PdNi₂Sn (#123) / HSE12s / D(E) averaged from about 0.4 eV below to about 0.4 eV above E_F 0.408 states/eV per atom
Mg₃IrO₆ (#148), Pt_Ir (site 2 of 2), 1 in 4 / DFT (PBEsol) (remark: not the ground state; doubtful: two programs disagree under PBEsol) / D(E) averaged from about 0.4 eV below to about 0.4 eV above E_F 0.402 states/eV per atom / total magnetic moment per cell 6.943 μB / highest spin moment of any atom 1.070 μB
Na₂TaVSe₄ (#187), (11-20) slab, 8.6 Å film / DFT (r2SCAN) / net magnetic moment μ 0.2 μB/atom
Mg₆CuZn (#139), (1 0 0) slab, 11.0 Å film / EV93 (remark: doubtful) / D(E) averaged from about 0.2 eV below to about 0.2 eV above E_F 0.431 states/eV per atom
Nb₂Mo₂O₁₁ (#166) / mTASK / calculated band gap E_g 3.3 eV
Ti2PdN (R-3m), (11-20) surface, 4.4 Å film / hybrid DFT (HSE06) / D(E) averaged from about 0.2 eV below to about 0.2 eV above E_F 0.525 states/eV per atom
Pb3Sn2HgTe6 (P-1), Bi substituting for Te (next to 3 Pb and 3 Sn), 1 in 18 / DFT (PBEsol) / substitution energy E_sub 1.0 eV
MnPt₂Cu₆ (#12) / hybrid DFT (HSE06) (remark: not the ground state; doubtful: it includes the strain energy of another functional's geometry) / formation energy from the elements -0.2 eV atom⁻¹
LuCo2Ge2 (I4/mmm), (100) surface, 3.9 Å film / DFT (r2SCAN) / surface energy σ 1.8 J m-2
Sc₄STe₅ (#12) / DFT (r2SCAN) / lattice parameter a 17.62 Å / cell length b 4.010 Å / lattice constant c 8.191 Å / crystallographic density D_x 4.999 g/cm3 / average nearest-neighbour interatomic distance 2.818 Å / lattice angle β of the conventional cell 102.7 degrees
pyrite-type magnesium dioxide, Zr_Mg, 1 in 8 / DFT (r2SCAN) / substitution energy E_sub -2.4 eV
BaPt₂InSn (#11), (0 1 0) slab, 9.3 Å film / hybrid DFT (HSE06) / calculated band gap E_g 0.0 eV
Nb₅W₄Mo (#123), (1 1 0) slab, 4.5 Å film / PET-OMAD-S (machine-learned potential) / surface energy σ 2.7 J m-2
CoCuAl₂ (#225), Li_Cu, 1 in 8 / DFT (r2SCAN) / lattice parameter a 5.779 Å / mean dopant–neighbour distance over the 8 closest atoms 2.492 Å / lattice volume change on a per-atom basis 0.130 %
LaLuCu₂O₅ (#8) / MACE-MPA-0 (machine-learned potential) / mean atomic volume 13 Å³ per atom
1T-niobium(IV) sulfide, Zn_Nb, 1 in 9 / MACE-MPA-0 (machine-learned potential) (remark: doubtful: it includes the strain energy of another functional's geometry) / substitution energy E_sub 2.5 eV
MnPd5Bi (P4/mmm), neutral Mn vacancy, 28-atom cell, from the pure elements / DFT (PBEsol) / E_form 2.3 eV
VPd₅As (#123), P_As, 1 in 4 / DFT (r2SCAN) / substitution energy E_sub -0.5 eV
C54 titanium disilicide (#70), Ag_Ti, 1 in 12 / r²SCAN+SOC / D(E) averaged from about 0.4 eV below to about 0.4 eV above E_F 0.340 states/eV per atom
Nb₇Mo₅ (#65), Ti_Mo (next to 4 Mo and 4 Nb), 1 in 10 / DFT (r2SCAN) / lattice parameter a 6.499 Å / cell length b 19.41 Å / lattice constant c 3.223 Å / mean dopant–neighbour distance over the 8 closest atoms 2.791 Å / lattice volume change on a per-atom basis 0.154 %
SrMgC4 (C2/m) / RPA@r²SCAN / formation energy from the elements 0.0 eV atom⁻¹
CoPt2Al4 (R-3m), (0001) surface, 20.3 Å film / LDA (VWN) (remark: doubtful: the average over energy may be far from the value at the Fermi level itself, and can even change the other way) / D(E) averaged from about 0.2 eV below to about 0.2 eV above E_F 0.174 states/eV per atom
PdAu₁₂In₆ (#148) / PET-OMAD-S (machine-learned potential) (remark: without LO-TO splitting) / highest Γ-point phonon frequency 176 1/cm
TaGa₂Al, (100) film, about 11 Å thick ({110} on the underlying tetragonal axes), with Cd for the outermost Al / DFT (PBEsol) / average nearest-neighbour interatomic distance 2.685 Å / thickness between the outermost atoms 10.23 Å / minimum distance d_min from a substitution site to any atom in the rest of the slab 2.917 Å